BiHg₃TeS₃Br [P6₃mc, hexagonal]; r2SCAN+rVV10; ΔEf: -0.32 eV/atom
Ba₂BiGaO₅ [P2₁, monoclinic]; r2SCAN+U; ΔEf: -2.39 eV/atom
Sr₃La₂Sb₄ [P6₃/mmc, hexagonal]; r²SCAN; ΔEf: -1.20 eV/atom
MnV₂F₆ [P4₂/mnm, tetragonal]; r2SCAN+U; ΔEf: -2.98 eV/atom
ZnNi₂ZrO₅ [P2₁/c, monoclinic]; r2SCAN+U; ΔEf: -2.14 eV/atom
Ti₂SiO₆ [P2, monoclinic]; r²SCAN; ΔEf: -3.17 eV/atom
Ti₃C [Fddd, orthorhombic]; r²SCAN; ΔEf: -0.46 eV/atom
sodium beryllate (Na₂BeO₂) [C2/m, monoclinic]; r²SCAN; ΔEf: -2.04 eV/atom
Ti4O3N2 [Pmmn]; r²SCAN; ΔEf: -2.60 eV/atom
MgAl₂SiO₆ [Cmcm, orthorhombic]; r²SCAN; ΔEf: -3.18 eV/atom
Y5B [P2/c]; r²SCAN; ΔEf: -0.12 eV/atom
GaNbO₂F₄ [Pc, monoclinic], spin-paired calculation; r2SCAN+U+rVV10; ΔEf: -3.02 eV/atom
La₂ZnNiS₅ [P4/ncc, tetragonal]; r2SCAN+rVV10; ΔEf: -1.54 eV/atom
Na3VH6 [P21/c]; r2SCAN+rVV10; ΔEf: -0.21 eV/atom
YRhW₃O₁₂ [R3̄, rhombohedral]; r²SCAN; ΔEf: -2.33 eV/atom
Cu₁₂Fe₁₇RuO₄₀ [C2/m, monoclinic]; r²SCAN; ΔEf: -1.31 eV/atom